* Y₃ScO₆ (Ia3̄): derived from the study of a defect (r²SCAN, against HSE06's band edges), and from the study of self-trapping (r²SCAN, with the carrier's self-interaction removed) energy cost of replacing a hole with a proton -1.53 eV
* RbDySe2 (R-3m): HSE (remark: 4f levels left out) theoretical minimum direct energy gap 3.55 eV, theoretical E_g (with SOC) 2.54 eV
* Ag₂HgSI₂ (Cmc2₁), iodine vacancy (V_I): the study of a defect in DD-RSH-CAM (with r²SCAN+rVV10's lattice and size correction) depth of the defect donor level below the conduction band edge (DD-RSH-CAM functional) 1.31 eV, DD-RSH-CAM acceptor ionisation energy of the defect, measured from the valence band edge 1.91 eV, energy distance from the anion vacancy's deepest charge transition level to the closer band edge with the DD-RSH-CAM hybrid functional 1.31 eV
* ordered Cu₂Se₀.₃₇₅S₀.₆₂₅ (P1): HSE theoretical electronic band gap 0.61 eV